Task: estimate the scalar-relativistic MP2 result for an isolated neutral Ne–Sr atom pair (lowest-energy state found, separate α and β spatial orbitals) (remark: unlike r2SCAN's).
Answer: 2M_S at R = 0.8 Å 0.00

Q: What does scalar-relativistic CCSD(T) give for an isolated pair of neutral V and Se atoms (lowest electronic state found, spin-unrestricted) (remark: less sure, as one determinant describes the pair poorly; unlike r2SCAN's)?
A: The 2M_S at R = 1.2 Å is 3.

Q: What does scalar-relativistic r2SCAN give for an isolated neutral Si–Ag atom pair (lowest-energy state found, separate α and β spatial orbitals)?
A: The 2M_S at R = 0.5 Å is 1, the 2M_S at R = 0.6 Å is 1, the 2M_S at R = 0.7 Å is 1, the 2M_S at R = 0.9 Å is 3, the 2M_S at R = 1 Å is 3 and the 2M_S at R = 1.1 Å is 3.

Q: What does scalar-relativistic LDA give for an isolated pair of neutral Li and Nb atoms (lowest electronic state found, spin-unrestricted) (remark: unlike r2SCAN's)?
A: The 2M_S at R = 1.3 Å is 0.00, the 2M_S at R = 1.4 Å is 0.00, the 2M_S at R = 1.5 Å is 0.00 and the 2M_S at R = 2.2 Å is 4.

Q: What does scalar-relativistic ωB97M-V give for an isolated pair of neutral P and Nb atoms (lowest electronic state found, spin-unrestricted) (remark: unlike r2SCAN's)?
A: The 2M_S at R = 0.25 Å is 0.00, the 2M_S at R = 0.3 Å is 0.00, the 2M_S at R = 0.35 Å is 0.00, the 2M_S at R = 0.4 Å is 0.00, the 2M_S at R = 1 Å is 0.00 and the 2M_S at R = 1.2 Å is 2.

Task: estimate the scalar-relativistic MP2 result for an isolated neutral K–Nb atom pair (lowest-energy state found, separate α and β spatial orbitals) (remark: less sure, as one determinant describes the pair poorly; unlike r2SCAN's).
Answer: 2M_S at R = 2 Å 4

Q: What does scalar-relativistic PBE0 give for an isolated neutral Ti–Nb atom pair (lowest-energy state found, separate α and β spatial orbitals) (remark: unlike r2SCAN's)?
A: The 2M_S at R = 1.6 Å is 3.

Q: What does scalar-relativistic Hartree-Fock give for an isolated neutral Co–Lu atom pair (lowest-energy state found, separate α and β spatial orbitals) (remark: unlike r2SCAN's)?
A: The 2M_S at R = 1.6 Å is 2 and the 2M_S at R = 1.8 Å is 2.

Task: estimate the scalar-relativistic LDA result for an isolated neutral F–Cs atom pair (lowest-energy state found, separate α and β spatial orbitals) (remark: unlike r2SCAN's).
Answer: 2M_S at R = 0.2 Å 0.00

Task: estimate the scalar-relativistic r2SCAN result for an isolated neutral Ne–Mn atom pair (lowest-energy state found, separate α and β spatial orbitals).
Answer: 2M_S at R = 0.125 Å 1, 2M_S at R = 0.15 Å 3, 2M_S at R = 0.2 Å 3, 2M_S at R = 0.25 Å 3, 2M_S at R = 0.3 Å 3 and 2M_S at R = 0.35 Å 3

Q: What does scalar-relativistic LDA give for an isolated neutral He–Os atom pair (lowest-energy state found, separate α and β spatial orbitals) (remark: unlike r2SCAN's)?
A: The 2M_S at R = 0.35 Å is 2, the 2M_S at R = 0.4 Å is 2, the 2M_S at R = 0.45 Å is 2, the 2M_S at R = 0.5 Å is 2, the 2M_S at R = 0.6 Å is 2 and the 2M_S at R = 0.7 Å is 2.

Task: estimate the scalar-relativistic r2SCAN result for an isolated neutral Li–Si atom pair (lowest-energy state found, separate α and β spatial orbitals).
Answer: 2M_S at R = 0.6 Å 1, 2M_S at R = 0.7 Å 1, 2M_S at R = 0.8 Å 1, 2M_S at R = 0.9 Å 1, 2M_S at R = 1 Å 1 and 2M_S at R = 1.1 Å 1

Q: What does scalar-relativistic LDA give for an isolated neutral O–As atom pair (lowest-energy state found, separate α and β spatial orbitals) (remark: unlike r2SCAN's)?
A: The 2M_S at R = 0.2 Å is 1.

Task: estimate the scalar-relativistic r2SCAN result for an isolated neutral Co–Au atom pair (lowest-energy state found, separate α and β spatial orbitals).
Answer: 2M_S at R = 0.35 Å 0.00, 2M_S at R = 0.4 Å 0.00, 2M_S at R = 0.45 Å 0.00, 2M_S at R = 0.5 Å 0.00, 2M_S at R = 0.6 Å 0.00 and 2M_S at R = 0.7 Å 0.00

Q: What does scalar-relativistic r2SCAN give for an isolated neutral Fe–Mo atom pair (lowest-energy state found, separate α and β spatial orbitals)?
A: The 2M_S at R = 0.25 Å is 0.00, the 2M_S at R = 0.3 Å is 0.00, the 2M_S at R = 0.35 Å is 0.00, the 2M_S at R = 0.4 Å is 0.00, the 2M_S at R = 0.45 Å is 0.00 and the 2M_S at R = 0.5 Å is 0.00.

Task: estimate the scalar-relativistic r2SCAN result for an isolated neutral Se–Hf atom pair (lowest-energy state found, separate α and β spatial orbitals).
Answer: 2M_S at R = 0.8 Å 0.00, 2M_S at R = 0.9 Å 2, 2M_S at R = 1 Å 2, 2M_S at R = 1.1 Å 2, 2M_S at R = 1.3 Å 4 and 2M_S at R = 1.4 Å 2

Q: What does scalar-relativistic Hartree-Fock give for an isolated neutral C–Mg atom pair (lowest-energy state found, separate α and β spatial orbitals) (remark: unlike r2SCAN's)?
A: The 2M_S at R = 0.8 Å is 2, the 2M_S at R = 0.9 Å is 2 and the 2M_S at R = 1 Å is 2.

Q: What does scalar-relativistic r2SCAN give for an isolated neutral Se–Bi atom pair (lowest-energy state found, separate α and β spatial orbitals)?
A: The 2M_S at R = 1.4 Å is 1, the 2M_S at R = 1.5 Å is 1, the 2M_S at R = 1.6 Å is 1, the 2M_S at R = 1.8 Å is 1, the 2M_S at R = 2 Å is 1 and the 2M_S at R = 2.2 Å is 1.

Task: estimate the scalar-relativistic ωB97M-V result for an isolated pair of neutral Nb and Sn atoms (lowest electronic state found, spin-unrestricted) (remark: unlike r2SCAN's).
Answer: 2M_S at R = 0.5 Å 5, 2M_S at R = 1.3 Å 1 and 2M_S at R = 2.4 Å 5

Task: estimate the scalar-relativistic r2SCAN result for an isolated neutral Mg–Ga atom pair (lowest-energy state found, separate α and β spatial orbitals).
Answer: 2M_S at R = 0.2 Å 1, 2M_S at R = 0.25 Å 1, 2M_S at R = 0.3 Å 1, 2M_S at R = 0.35 Å 1, 2M_S at R = 0.4 Å 1 and 2M_S at R = 0.45 Å 1

Q: What does scalar-relativistic r2SCAN give for an isolated neutral Al–Br atom pair (lowest-energy state found, separate α and β spatial orbitals)?
A: The 2M_S at R = 1.3 Å is 0.00, the 2M_S at R = 1.4 Å is 0.00, the 2M_S at R = 1.5 Å is 0.00, the 2M_S at R = 1.6 Å is 0.00, the 2M_S at R = 1.8 Å is 0.00 and the 2M_S at R = 2 Å is 0.00.

Q: What does scalar-relativistic PBE0 give for an isolated neutral S–Xe atom pair (lowest-energy state found, separate α and β spatial orbitals) (remark: unlike r2SCAN's)?
A: The 2M_S at R = 0.6 Å is 4.

Task: estimate the scalar-relativistic MP2 result for an isolated neutral Rh–Ta atom pair (lowest-energy state found, separate α and β spatial orbitals) (remark: unlike r2SCAN's).
Answer: 2M_S at R = 1.2 Å 2, 2M_S at R = 1.6 Å 0.00, 2M_S at R = 1.8 Å 0.00 and 2M_S at R = 2 Å 0.00

Q: What does scalar-relativistic r2SCAN give for an isolated pair of neutral Si and Co atoms (lowest electronic state found, spin-unrestricted)?
A: The 2M_S at R = 0.5 Å is 3, the 2M_S at R = 0.6 Å is 3, the 2M_S at R = 0.7 Å is 3, the 2M_S at R = 0.8 Å is 3, the 2M_S at R = 0.9 Å is 1 and the 2M_S at R = 1 Å is 1.

Q: What does scalar-relativistic MP2 give for an isolated neutral S–Zr atom pair (lowest-energy state found, separate α and β spatial orbitals) (remark: unlike r2SCAN's)?
A: The 2M_S at R = 1.3 Å is 2, the 2M_S at R = 1.4 Å is 0.00, the 2M_S at R = 1.5 Å is 0.00, the 2M_S at R = 1.6 Å is 0.00, the 2M_S at R = 1.8 Å is 0.00 and the 2M_S at R = 2 Å is 0.00.

Task: estimate the scalar-relativistic MP2 result for an isolated neutral Sr–Sn atom pair (lowest-energy state found, separate α and β spatial orbitals) (remark: unlike r2SCAN's).
Answer: 2M_S at R = 0.5 Å 6 and 2M_S at R = 0.7 Å 0.00

Q: What does scalar-relativistic r2SCAN give for an isolated neutral In–Cs atom pair (lowest-energy state found, separate α and β spatial orbitals) (remark: spin-contaminated, so the true ground state's may differ)?
A: The 2M_S at R = 0.6 Å is 0.00 and the 2M_S at R = 0.8 Å is 2.

Task: estimate the scalar-relativistic Hartree-Fock result for an isolated neutral Ga–Pb atom pair (lowest-energy state found, separate α and β spatial orbitals) (remark: unlike r2SCAN's).
Answer: 2M_S at R = 0.35 Å 1 and 2M_S at R = 2 Å 3

Q: What does scalar-relativistic PBE0 give for an isolated neutral Ge–Tc atom pair (lowest-energy state found, separate α and β spatial orbitals) (remark: unlike r2SCAN's)?
A: The 2M_S at R = 1.5 Å is 3.

Q: What does scalar-relativistic MP2 give for an isolated neutral Mn–Br atom pair (lowest-energy state found, separate α and β spatial orbitals) (remark: unlike r2SCAN's)?
A: The 2M_S at R = 0.4 Å is 0.00, the 2M_S at R = 0.7 Å is 0.00 and the 2M_S at R = 1.1 Å is 0.00.

Task: estimate the scalar-relativistic r2SCAN result for an isolated neutral Be–Ru atom pair (lowest-energy state found, separate α and β spatial orbitals).
Answer: 2M_S at R = 0.125 Å 0.00, 2M_S at R = 0.15 Å 0.00, 2M_S at R = 0.2 Å 0.00, 2M_S at R = 0.25 Å 0.00, 2M_S at R = 0.3 Å 0.00 and 2M_S at R = 0.35 Å 0.00

Q: What does scalar-relativistic ωB97M-V give for an isolated pair of neutral Y and Ag atoms (lowest electronic state found, spin-unrestricted) (remark: unlike r2SCAN's)?
A: The 2M_S at R = 0.5 Å is 2.